Calculated properties

Calculations on N$_3$H$_{12}$O$_7$P (R3c) with r²SCAN+rVV10 yield a number of electrons in occupied 2p states per O atom of 4.9 and an occupied O 2p band center relative to the valence band maximum of -2.82 eV.
Calculations on Sn$_2$Ga$_3$Ni$_5$ (Cmcm) with DFT-r2SCAN yield a number of electrons in occupied 3d states per Ni atom of 8.9, an occupied Ni 3d band centre relative to E$_F$ of -2.06 eV, a number of electrons in occupied 4s states per Ga atom of 1.2, an occupied Ga 4s band centre relative to E$_F$ of -6.98 eV, a number of electrons in occupied 4p states per Ga atom of 2.3 and an occupied Ga 4p band centre relative to E$_F$ of -4.16 eV.
With DFT-r2SCAN, we obtain for BaCu4SeS2 (P4/mmm) a number of electrons in occupied 5p states per Ba atom of 6.0, an occupied Ba 5p band center relative to the valence band maximum of -14.26 eV, a number of electrons in occupied 3d states per Cu atom of 9.8, an occupied Cu 3d band center relative to the valence band maximum of -2.55 eV, a number of electrons in occupied 4p states per Se atom of 5.0 and an occupied Se 4p band center relative to the valence band maximum of -4.34 eV.
With DFT-r2SCAN, we obtain for Li$_2$CuAsO$_7$C (P2$_1$/m) a number of electrons in occupied 4p states per As atom of 1.2, an occupied As 4p band center relative to the valence band maximum of -5.20 eV, a number of electrons in occupied 2p states per O atom of 4.9 and an occupied O 2p band center relative to the valence band maximum of -3.12 eV.